Simulation summary

Within HSE06 on r2SCAN geometries, an O atom (bonded to 2 Ga and 1 Zn; 3.09 Å from the defect) at an O vacancy holding one H (charge +1; as H on metal; the missing O was bonded to 1 In, 1 Ga and 1 Zn; nearest metals Ga at 1.8 Å, Zn at 1.9 Å, In at 2.2 Å, Zn at 3.2 Å and Ga at 3.2 Å) in amorphous InGaZnO$_{4}$ generated with a cooling rate of 270 K/ps (remark: such values missed their lab check; a learned potential made the glass) is found to have a ¹⁷O quadrupolar coupling constant C_Q of 4.00 MHz.

Within DFT (r2SCAN), an O atom (bonded to 2 Ga and 1 Zn; 2.75 Å from the defect) at an O vacancy holding one H (charge -1; as H on metal; the missing O was bonded to 1 In, 1 Ga and 2 Zn; nearest metals Ga at 1.5 Å, Zn at 1.9 Å, Zn at 2.6 Å, In at 2.7 Å and Ga at 3.6 Å) in a-InGaZnO (In:Ga:Zn = 1:3:2) (remark: such values missed their lab check; a learned potential made the glass; it may ionize in a larger cell; metals trap two of the electrons, and in HSE06 such forms are almost never as stable as charge +1; the sign means little, as η is near 1) is found to have a ¹⁷O quadrupolar coupling constant C_Q of 4.38 MHz and an EFG asymmetry parameter η of 0.96.

An O atom (bonded to 2 Ga and 1 Zn; 3.54 Å from the defect) at an O vacancy holding one H (charge +1; as H on metal; the missing O was bonded to 1 In, 1 Ga and 1 Zn; nearest metals Ga at 1.8 Å, In at 2.1 Å, Zn at 2.5 Å, Ga at 2.8 Å and Zn at 3.4 Å) in amorphous In-Ga-Zn oxide (In:Ga:Zn = 1:2:1) was studied in LAK on r2SCAN geometries (remark: such values missed their lab check; a learned potential made the glass), where its ¹⁷O quadrupolar coupling constant C_Q equals 4.73 MHz.

Within DFT (r2SCAN), an O atom (bonded to 3 Ga; 3.22 Å from the defect) at an O vacancy holding one H (charge -1; as H on metal; the missing O was bonded to 1 In and 3 Ga; nearest metals Ga at 1.5 Å, Ga at 2.1 Å, Ga at 2.1 Å, In at 2.3 Å and In at 3.5 Å) in amorphous oxide of In and Ga in the atomic ratio 1:5 (remark: such values missed their lab check; a learned potential made the glass; metals trap two of the electrons, and in HSE06 such forms are almost never as stable as charge +1) is found to have a ¹⁷O quadrupolar coupling constant C_Q of 5.50 MHz and an EFG asymmetry parameter η of 0.38.

An O atom (bonded to 3 In; 2.86 Å from the defect) at interstitial H (charge -1; as a hydroxyl; nearest metals In at 2.6 Å, In at 2.7 Å, In at 2.8 Å, In at 2.8 Å and In at 3.1 Å) in amorphous In2O3 was studied in HSE06 on r2SCAN geometries (remark: such values missed their lab check; a learned potential made the glass; it may ionize in a larger cell; metals trap two of the electrons, and in HSE06 such forms are almost never as stable as charge +1; includes a lasting rearrangement of the glass), where its ¹⁷O quadrupolar coupling constant C_Q equals 6.37 MHz.

Within DFT (r2SCAN), an O atom (bonded to 2 In and 2 Zn; 3.91 Å from the defect) at an O vacancy holding one H (charge -1; as H on metal; the missing O was bonded to 2 In and 2 Ga; nearest metals In at 1.5 Å, Zn at 1.7 Å, In at 2.3 Å, Ga at 2.8 Å and Ga at 3.7 Å) in a-InGaZnO (In:Ga:Zn = 4:2:3) (remark: such values missed their lab check; a learned potential made the glass; metals trap two of the electrons, and in HSE06 such forms are almost never as stable as charge +1) is found to have a ¹⁷O quadrupolar coupling constant C_Q of 2.61 MHz and an EFG asymmetry parameter η of 0.34.

Within LAK on r2SCAN geometries, an O atom (bonded to 1 In and 3 Zn; 3.27 Å from the defect) at an O vacancy holding one H (charge -1; as H on metal; the missing O was bonded to 1 In and 3 Zn; nearest metals Zn at 1.5 Å, Zn at 2.0 Å, Zn at 2.1 Å, In at 2.1 Å and In at 3.5 Å) in amorphous oxide of In and Zn in the atomic ratio 1:3 (remark: such values missed their lab check; a learned potential made the glass; it may ionize in a larger cell; metals trap two of the electrons, and in HSE06 such forms are almost never as stable as charge +1) is found to have a ¹⁷O quadrupolar coupling constant C_Q of 2.87 MHz.

Within HSE06 on r2SCAN geometries, an O atom (bonded to 3 In and 1 Zn; 3.64 Å from the defect) at interstitial H (charge +1; as a hydroxyl; nearest metals Zn at 2.5 Å, In at 2.6 Å, In at 2.7 Å, In at 3.1 Å and Ga at 3.2 Å) in a-InGaZnO (In:Ga:Zn = 5:1:6) (remark: such values missed their lab check; a learned potential made the glass; the sign means little, as η is near 1) is found to have a ¹⁷O quadrupolar coupling constant C_Q of -2.41 MHz.

Within DFT (r2SCAN), an O atom (bonded to 2 In and 1 Ga; 2.50 Å from the defect) at an O vacancy (charge +2; the missing O was bonded to 2 In, 1 Ga and 1 Zn; nearest metals In at 2.1 Å, In at 2.3 Å, Ga at 2.4 Å, Zn at 2.9 Å and Ga at 3.3 Å) in a-InGaZnO (In:Ga:Zn = 3:1:2) (remark: such values missed their lab check; a learned potential made the glass; includes a lasting rearrangement of the glass) is found to have a ¹⁷O quadrupolar coupling constant C_Q of 5.11 MHz and an EFG asymmetry parameter η of 0.43.

An O atom (bonded to 2 In and 1 Ga at 1.82 to 2.11 Å) in amorphous In-Ga oxide (In:Ga = 1:2) (defect-free, quenched sample 1) was studied in r2SCAN with semicore states (remark: such values missed their lab check; a learned potential made the glass), where its ¹⁷O quadrupolar coupling constant C_Q equals 4.99 MHz.

Within LAK on r2SCAN geometries, an O atom (bonded to 1 In and 2 Ga at 1.86 to 2.08 Å) in a-InGaZnO (In:Ga:Zn = 2:1:1) (defect-free, quenched sample 5) (remark: such values missed their lab check; a learned potential made the glass) is found to have a ¹⁷O quadrupolar coupling constant C_Q of 4.54 MHz.

An O atom (bonded to 1 Ga and 3 Zn; 2.72 Å from the defect) at an O vacancy holding one H (charge -1; as H on metal; the missing O was bonded to 2 Ga and 1 Zn; nearest metals Ga at 1.6 Å, Ga at 1.7 Å, Zn at 2.1 Å, Zn at 2.6 Å and Zn at 3.5 Å) in amorphous oxide of Ga and Zn in the atomic ratio 1:2 was studied in LAK on r2SCAN geometries (remark: such values missed their lab check; a learned potential made the glass; metals trap two of the electrons, and in HSE06 such forms are almost never as stable as charge +1), where its ¹⁷O quadrupolar coupling constant C_Q equals 3.80 MHz.